Simulation summary

| formula | symmetry | system | theory | remark | specific surface energy [J/m^2] |
|---|---|---|---|---|---|
| Nb11Bi2 | I4/mmm | (001) surface | GGA-PBEsol | - | 0.2 |
| CeMnO₃(021) surface | Pnma, no. 62 | - | r²SCAN | - | 1.2 |
| AgZnPSe₄(101) surface | I4̄, no. 82 | - | r2SCAN+rVV10 | perhaps lowered by a distortion | 0.5 |
| Ca₂AlSbO₆(101̄) surface | P2₁/c, no. 14 | - | r²SCAN | - | 1.6 |
| wulfenite (PbMoO₄) | I4₁/a, no. 88 | (101)-oriented surface | r²SCAN | - | 0.3 |
| Ti₃CN(011̄5) surface | R3m, no. 160 | - | GGA-PBEsol | - | 2.0 |
| Cs₂NaIrF₆(100) surface | Fm3̄m, no. 225 | - | r²SCAN | - | 0.4 |
| MnNi₄Ga₃(011̄5) surface | R3̄m, no. 166 | - | r²SCAN | - | 1.5 |